Calculated properties

Li2La2Ti3Se10 (I4/mmm), at 4 GPa / DFT (PBEsol) / lattice constant a 4.944 Å / lattice constant c 28.34 Å / density 5.875 g/cm³ / mean distance to the nearest neighbour 2.512 Å
HfRuNbN3 (Imm2), at 16 GPa / DFT (PBEsol) / lattice constant a 3.094 Å / lattice constant b 4.107 Å / lattice constant c 10.07 Å / density 10.76 g/cm³ / mean distance to the nearest neighbour 2.065 Å / mean distance from the Ru site to its 6 nearest neighbours 2.308 Å
K4MnSi2O7 (P-1) / PBE+U / lattice constant a 6.308 Å / lattice constant b 6.675 Å / lattice constant c 6.943 Å
Pt6AgZn (P4/mmm) / DFT (PBEsol) / lattice constant a 3.909 Å / lattice constant c 7.805 Å / density 18.71 g/cm³ / mean distance to the nearest neighbour 2.733 Å / shortest distance from Pt to its first shell of neighbours 2.723 Å / longest distance from Pt to its first shell of neighbours 2.802 Å
Co3PdTe4 (P2/m), -1.2% biaxial strain in the (100) plane / DFT (PBE) (remark: doubtful) / lattice constant a 5.479 Å / lattice constant b 3.922 Å / lattice constant c 6.894 Å / density 8.897 g/cm³ / mean distance to the nearest neighbour 2.604 Å / shortest distance from Pd to its first shell of neighbours 2.725 Å
WSeTe, free-standing 2D crystal / DFT (r2SCAN) / lattice constant a 3.436 Å / mean distance to the nearest neighbour 2.607 Å / height between the outermost atoms 3.461 Å / shortest distance from Se to its first shell of neighbours 2.554 Å / longest distance from Se to its first shell of neighbours 2.554 Å
VSnS2Se2 (P3m1), +1.5% biaxial strain in the (0001) plane / PBE+D3(BJ) / lattice constant a 3.585 Å / lattice constant c 11.66 Å / density 5.011 g/cm³ / mean distance to the nearest neighbour 2.547 Å / shortest distance from Sn to its first shell of neighbours 2.558 Å / longest distance from Sn to its first shell of neighbours 2.561 Å
Pb3CdSe4 (R-3m) / DFT (PBEsol) / lattice constant a 4.237 Å / lattice constant c 41.37 Å / density 8.134 g/cm³ / mean distance to the nearest neighbour 2.967 Å